{"compound": "TiSnPtS6", "space_group": "No. 146", "system": "ultrathin sheet, 1-layer slab", "method": "HSEsol", "remark": "doubtful", "electron affinity [eV]": 5.4}
{"compound": "ZnSnBi2", "space_group": "No. 122", "method": "GGA-PBEsol", "formation energy [eV/atom]": 0.1}
{"compound": "Zr3FeAl3Si2", "space_group": "No. 157", "system": "neutral Fe-on-Si antisite, supercell of 27 atoms", "method": "DFT-LDA", "density of states within about 0.4 eV of the Fermi level [states/eV per atom]": 0.505}
{"compound": "Ag5Cu4", "space_group": "Fmm2", "system": "(010) surface, 11.8 Å film", "method": "DFT-LDA", "work function [eV]": 4.5}
{"compound": "rubidium bisulfide (RbHS)", "space_group": "No. 160", "system": "(11-20)-oriented surface, slab thickness = 7.7 Å", "method": "GGA-PBEsol", "calculated smallest direct gap [eV]": 2.895}
{"compound": "Nb4Mo2Si3Ge", "space_group": "No. 38", "method": "r²SCAN", "formation energy [eV/atom]": -0.5}
{"compound": "spinel zinc gallium oxide", "system": "Sc replacing Ga, 1-in-8 replacement", "method": "HSE", "calculated widest gap near the Fermi level [eV]": 4.400, "calculated gap between filled and empty levels [eV]": 4.400}
{"compound": "PbSnS2", "space_group": "R3m", "system": "Br substituting for S (6-fold site), 1 in 14", "method": "HSE", "remark": "doubtful: it includes the strain energy of another functional's geometry", "substitution energy [eV]": 0.5}
{"compound": "La2Pd3ZnGe4", "space_group": "No. 115", "system": "neutral native Zn interstitial, 30-atom cell, μ_i = μ_i(pure element)", "method": "BEEF-vdW", "remark": "doubtful: it includes the strain energy of another functional's geometry", "formation energy [eV]": 2.5}
{"compound": "K3CoN6O12", "space_group": "Fm-3", "system": "neutral K vacancy (site 1 of 2), 44-atom cell, from the pure elements", "method": "BEEF-vdW", "remark": "doubtful: it includes the strain energy of another functional's geometry", "formation energy [eV]": 4.9}
{"compound": "Ta8Ni3Pt", "space_group": "No. 89", "method": "GGA-PBEsol", "formation energy [eV/atom]": -0.3}
{"compound": "NbRh", "system": "slab model of the (101) surface, t ≈ 11 Å, outermost Nb atoms replaced with Zr", "method": "HSEsol", "density of states within about 0.2 eV of the Fermi level [states/eV per atom]": 0.626}
{"compound": "SrCoGe2", "space_group": "No. 166", "system": "neutral vacancy on the Co sublattice, supercell of 32 atoms", "method": "GGA-PBEsol", "remark": "doubtful", "net spin moment of the cell [μB]": 2.122}
{"compound": "ZrAg2In", "space_group": "Fm-3m", "system": "neutral Zr vacancy, 32-atom cell", "method": "r²SCAN", "density of states within about 0.4 eV of the Fermi level [states/eV per atom]": 0.334}
{"compound": "TiMo2Al2", "system": "slab model of the (100) surface, about 10 Å thick, orientation given in the ordered crystal's axes, with platinum in place of the outermost aluminum", "method": "BEEF-vdW", "work function [eV]": 4.5}
{"compound": "Sc3As2Te", "space_group": "No. 12", "method": "HSE", "volume [Å³/atom]": 22}
{"compound": "Mg5LaAg4", "space_group": "No. 123", "method": "HISS", "density of states within about 0.2 eV of the Fermi level [states/eV per atom]": 0.411}
{"compound": "InGa4P2As3 (100)", "space_group": "No. 119", "system": "slab thickness = 8.0 Å", "method": "HSE", "calculated band gap [eV]": 1.7}
{"compound": "Mg2Zn3S3Te2 (11-20)", "space_group": "No. 160", "system": "slab thickness = 4.1 Å", "method": "HSE", "calculated smallest direct gap [eV]": 3.900}
{"compound": "Pt2Cu3", "space_group": "No. 6", "system": "neutral N at an interstitial site, supercell of 30 atoms", "method": "SG4", "density of states within about 0.4 eV of the Fermi level [states/eV per atom]": 0.573}
{"compound": "FrNa2Bi (010)", "space_group": "No. 59", "system": "slab thickness = 7.6 Å", "method": "GGA-PBEsol", "electron affinity [eV]": 2.6}
{"compound": "Li14MnCuO9", "space_group": "No. 143", "method": "GGA-PBEsol", "volume [Å³/atom]": 9}
{"compound": "VSn", "space_group": "No. 139", "method": "rSCAN", "density of states within about 0.2 eV of the Fermi level [states/eV per atom]": 0.733, "mean Fermi velocity [10⁵ m/s]": 3.123}
{"compound": "PtSSe", "system": "Br replacing Se in a sheet, 1-in-12 replacement", "method": "HSE", "remark": "doubtful: a missing or small moment may come from starting with too little spin, or none", "work function [eV]": 4.9}